Computed values

When the point defect In_Ga (site 1 of 4) in Ga6P2As3Sb in No. 25 (substituted fraction x = 1/12) is calculated with DFT (PBEsol), the ΔE_sub is 0.41 eV. We ran hybrid DFT (HSE06) on the point defect Fe_In (9-fold site) in La5In3O in No. 69 (substituted fraction x = 1/12) and found that its ΔE_sub is 3.95 eV. We ran DFT (PBEsol) on the point defect Re_Nb in NbS (niobium monosulfide) in No. 156 (substituted fraction x = 1/18) and found that its ΔE_sub is 2.97 eV. When the point defect S_Se in Ni3In2Se2 in No. 166 (substituted fraction x = 1/8) is calculated with r²SCAN+SOC, the ΔE_sub is -0.47 eV. We ran hybrid DFT (HSE06) on the point defect Zn_Cd in CdInAsS in No. 160 (substituted fraction x = 1/7) and found that its ΔE_sub is -0.08 eV. When the point defect N_B in Sc2Rh5ZnB2 in No. 127 (substituted fraction x = 1/8) is calculated with r²SCAN+SOC (remark: doubtful: it includes the strain energy of another functional's geometry), the ΔE_sub is 2.56 eV. When Zr substituting for Bi (6-fold site) in BiO2 in C2/c (1 in 12) is calculated with r²SCAN+D3(BJ)+SOC, the ΔE_sub is -6.75 eV. We ran hybrid DFT (HSE06) on the point defect In_Zn in K2ZnGe2O6 in No. 20 (substituted fraction x = 1/4) and found that its ΔE_sub is 2.02 eV. We ran hybrid DFT (HSE06) on S substituting for P in Sr4PSe2 in Cmcm (1 in 6) and found that its ΔE_sub is -0.95 eV. We ran PET-OMat-S (machine-learned potential) on the point defect Mg_Bi (site 2 of 2) in Pd3Bi in No. 51 (substituted fraction x = 1/8) and found that its ΔE_sub is -0.91 eV. We ran PET-MAD-S 1.6 (machine-learned potential) on the point defect Se_Te (next to 2 Bi, 3 K and 1 Sc) in K2ScBiTe4 in No. 10 (substituted fraction x = 1/16) and found that its ΔE_sub is -0.42 eV. When Be substituting for In in thortveitite-type In2Ge2O7 in C2/m (1 in 6) is calculated with MACE-MPA-0+D3(BJ) (machine-learned potential), the ΔE_sub is 0.17 eV. When the point defect Sn_Ga (site 1 of 2) in ordered In0.375Ga0.25Al0.375As in No. 8 (substituted fraction x = 1/6) is calculated with DFT (r2SCAN) (remark: doubtful), the ΔE_sub is 1.23 eV. When the point defect K_Sr in SrP4 in No. 2 (substituted fraction x = 1/6) is calculated with TM (remark: doubtful: it includes the strain energy of another functional's geometry), the ΔE_sub is 2.03 eV. When the point defect Cr_Co in C15 NbCo2 in No. 227 (substituted fraction x = 1/16) is calculated with hybrid DFT (HSE06) (remark: doubtful: it includes the strain energy of another functional's geometry), the ΔE_sub is 0.19 eV. We ran rVV10 on Sb substituting for Se (site 3 of 4) in Hf5S4Se4Te2 in Cm (1 in 8) and found that its ΔE_sub is 2.33 eV. When the point defect Pb_Sn in Au2Cu2Sn in No. 127 (substituted fraction x = 1/6) is calculated with DFT (PBEsol), the ΔE_sub is 0.47 eV. When As substituting for N (next to 6 Ta) in Ta2WMoN4 in P3m1 (1 in 16) is calculated with DFT (PBEsol), the ΔE_sub is 5.52 eV. When the point defect P_Si (site 1 of 8) in GeSi8C in No. 160 (substituted fraction x = 1/32) is calculated with DFT (r2SCAN), the ΔE_sub is -0.55 eV. We ran BEEF-vdW on the point defect Li_In in Pd3In in No. 221 (substituted fraction x = 1/8) (remark: doubtful: it includes the strain energy of another functional's geometry) and found that its ΔE_sub is 0.83 eV. We ran GAM on the point defect As_Sb (4-fold site) in Ca2IrNi4Sb3 in No. 21 (substituted fraction x = 1/9) (remark: doubtful: the cells may differ in a second way, such as a distortion that only some of them made, so their differences needn't come from the stated change) and found that its ΔE_sub is 0.33 eV. When the point defect Si_Cu (next to 4 Al and 4 Cu) in D03 Cu3Al (substituted fraction x = 1/24) is calculated with hybrid DFT (HSE06), the ΔE_sub is 0.72 eV. We ran BEEF-vdW on the point defect Sb_Mo (site 3 of 4) in TaMo4Se10 in No. 1 (substituted fraction x = 1/8) (remark: doubtful: it includes the strain energy of another functional's geometry) and found that its ΔE_sub is 3.18 eV. We ran hybrid DFT (HSE06) on the point defect Sn_Ga in ordered In0.5Ga0.5P0.75As0.25 in No. 42 (substituted fraction x = 1/8) (remark: doubtful: it includes the strain energy of another functional's geometry) and found that its ΔE_sub is 1.81 eV.